First-principles data

Task: estimate the binary-encounter-Bethe (BEB) theory on Hartree-Fock orbitals with an ωB97M-V threshold result for gaseous GaCl2(NHtBu) (name: (tert-butylamido)dichlorogallium) (remark: not checked against measurements).
Answer: peak total electron-impact ionization cross section 20.8 Å² and electron energy at the peak of the ionization cross section 76 eV

Q: What does binary-encounter-Bethe (BEB) theory on Hartree-Fock orbitals with an ωB97M-V threshold give for gaseous SiCl3(acac) (name: (acetylacetonato)trichlorosilane) (remark: not checked against measurements)?
A: The peak total electron-impact ionization cross section is 24.5 Å² and the electron energy at the peak of the ionization cross section is 78 eV.

Q: What does binary-encounter-Bethe (BEB) theory on Hartree-Fock orbitals with an ωB97M-V threshold give for gaseous WO2H2 (name: dihydridodioxotungsten) (remark: not checked against measurements; Hartree-Fock's electronic state may differ from DFT's)?
A: The peak total electron-impact ionization cross section is 7.22 Å² and the electron energy at the peak of the ionization cross section is 89 eV.

Q: What does binary-encounter-Bethe (BEB) theory on Hartree-Fock orbitals with an ωB97M-V threshold give for gaseous PbH3 (name: lead trihydride) (remark: not checked against measurements; too low, as an outer core shell is left out)?
A: The peak total electron-impact ionization cross section is 5.94 Å² and the electron energy at the peak of the ionization cross section is 50 eV.

Task: estimate the binary-encounter-Bethe (BEB) theory on Hartree-Fock orbitals with an ωB97M-V threshold result for gaseous BH3(OH2) (name: aquatrihydridoboron) (remark: not checked against measurements).
Answer: peak total electron-impact ionization cross section 5.56 Å² and electron energy at the peak of the ionization cross section 74 eV

Q: What does binary-encounter-Bethe (BEB) theory on Hartree-Fock orbitals with an ωB97M-V threshold give for gaseous Al(iPr) (name: isopropylaluminium) (remark: not checked against measurements)?
A: The peak total electron-impact ionization cross section is 12.3 Å² and the electron energy at the peak of the ionization cross section is 62 eV.

Task: estimate the binary-encounter-Bethe (BEB) theory on Hartree-Fock orbitals with an ωB97M-V threshold result for gaseous Y(SiH3)Cl2 (name: dichloro(silyl)yttrium) (remark: not checked against measurements; Hartree-Fock's electronic state may differ from DFT's).
Answer: peak total electron-impact ionization cross section 15.0 Å² and electron energy at the peak of the ionization cross section 64 eV

Q: What does binary-encounter-Bethe (BEB) theory on Hartree-Fock orbitals with an ωB97M-V threshold give for gaseous BrCl (name: bromine monochloride) (remark: not checked against measurements)?
A: The peak total electron-impact ionization cross section is 7.17 Å² and the electron energy at the peak of the ionization cross section is 66 eV.

Q: What does binary-encounter-Bethe (BEB) theory on Hartree-Fock orbitals with an ωB97M-V threshold give for gaseous GaCl(OMe) (name: chloro(methoxo)gallium) (remark: not checked against measurements)?
A: The peak total electron-impact ionization cross section is 10.1 Å² and the electron energy at the peak of the ionization cross section is 78 eV.

Task: estimate the binary-encounter-Bethe (BEB) theory on Hartree-Fock orbitals with an ωB97M-V threshold result for gaseous In(O)H (name: hydridooxoindium) (remark: not checked against measurements).
Answer: peak total electron-impact ionization cross section 6.77 Å² and electron energy at the peak of the ionization cross section 80 eV

Q: What does binary-encounter-Bethe (BEB) theory on Hartree-Fock orbitals with an ωB97M-V threshold give for gaseous GeCl2Br (name: bromodichlorogermyl radical) (remark: not checked against measurements)?
A: The peak total electron-impact ionization cross section is 12.8 Å² and the electron energy at the peak of the ionization cross section is 66 eV.

Q: What does binary-encounter-Bethe (BEB) theory on Hartree-Fock orbitals with an ωB97M-V threshold give for gaseous SiCpH (name: (cyclopentadienyl)hydridosilicon) (remark: not checked against measurements)?
A: The peak total electron-impact ionization cross section is 15.0 Å² and the electron energy at the peak of the ionization cross section is 66 eV.

Q: What does binary-encounter-Bethe (BEB) theory on Hartree-Fock orbitals with an ωB97M-V threshold give for gaseous IrF(CO)2 (name: dicarbonylfluoroiridium) (remark: not checked against measurements; Hartree-Fock's electronic state may differ from DFT's)?
A: The peak total electron-impact ionization cross section is 10.8 Å² and the electron energy at the peak of the ionization cross section is 96 eV.

Task: estimate the binary-encounter-Bethe (BEB) theory on Hartree-Fock orbitals with an ωB97M-V threshold result for gaseous IrH(CO)2 (name: dicarbonylhydridoiridium) (remark: not checked against measurements; Hartree-Fock's electronic state may differ from DFT's).
Answer: peak total electron-impact ionization cross section 11.8 Å² and electron energy at the peak of the ionization cross section 83 eV

Q: What does binary-encounter-Bethe (BEB) theory on Hartree-Fock orbitals with an ωB97M-V threshold give for gaseous SnH2(OMe)2 (name: dihydridodimethoxotin) (remark: not checked against measurements)?
A: The peak total electron-impact ionization cross section is 13.1 Å² and the electron energy at the peak of the ionization cross section is 78 eV.

Task: estimate the binary-encounter-Bethe (BEB) theory on Hartree-Fock orbitals with an ωB97M-V threshold result for gaseous CaH2 (name: calcium dihydride) (remark: not checked against measurements).
Answer: peak total electron-impact ionization cross section 6.01 Å² and electron energy at the peak of the ionization cross section 40 eV

Q: What does binary-encounter-Bethe (BEB) theory on Hartree-Fock orbitals with an ωB97M-V threshold give for gaseous GeS (name: germanium monosulfide)?
A: The peak total electron-impact ionization cross section is 7.79 Å².

Q: What does binary-encounter-Bethe (BEB) theory on Hartree-Fock orbitals with an ωB97M-V threshold give for gaseous InBr3 (name: indium tribromide) (remark: not checked against measurements)?
A: The peak total electron-impact ionization cross section is 15.2 Å² and the electron energy at the peak of the ionization cross section is 64 eV.

Task: estimate the binary-encounter-Bethe (BEB) theory on Hartree-Fock orbitals with an ωB97M-V threshold result for gaseous Mn(O2CH)2 (name: bis(formato)manganese) (remark: not checked against measurements; Hartree-Fock's electronic state may differ from DFT's).
Answer: peak total electron-impact ionization cross section 11.7 Å² and electron energy at the peak of the ionization cross section 101 eV

Q: What does binary-encounter-Bethe (BEB) theory on Hartree-Fock orbitals with an ωB97M-V threshold give for gaseous BMe(OiPr) (name: isopropoxo(methyl)boron) (remark: not checked against measurements)?
A: The peak total electron-impact ionization cross section is 14.0 Å² and the electron energy at the peak of the ionization cross section is 78 eV.

Q: What does binary-encounter-Bethe (BEB) theory on Hartree-Fock orbitals with an ωB97M-V threshold give for gaseous YCl3(PH3) (name: trichloro(phosphine)yttrium) (remark: not checked against measurements; Hartree-Fock's electronic state may differ from DFT's)?
A: The peak total electron-impact ionization cross section is 17.8 Å² and the electron energy at the peak of the ionization cross section is 68 eV.

Q: What does binary-encounter-Bethe (BEB) theory on Hartree-Fock orbitals with an ωB97M-V threshold give for gaseous Al(MeCp) (name: (methylcyclopentadienyl)aluminium) (remark: not checked against measurements)?
A: The peak total electron-impact ionization cross section is 16.8 Å² and the electron energy at the peak of the ionization cross section is 66 eV.

Q: What does binary-encounter-Bethe (BEB) theory on Hartree-Fock orbitals with an ωB97M-V threshold give for gaseous HfH(NMe2)2 (name: bis(dimethylamido)hydridohafnium) (remark: not checked against measurements; Hartree-Fock's electronic state may differ from DFT's)?
A: The peak total electron-impact ionization cross section is 20.8 Å² and the electron energy at the peak of the ionization cross section is 72 eV.

Q: What does binary-encounter-Bethe (BEB) theory on Hartree-Fock orbitals with an ωB97M-V threshold give for gaseous AlH(OiPr) (name: hydrido(isopropoxo)aluminium) (remark: not checked against measurements)?
A: The peak total electron-impact ionization cross section is 12.8 Å² and the electron energy at the peak of the ionization cross section is 72 eV.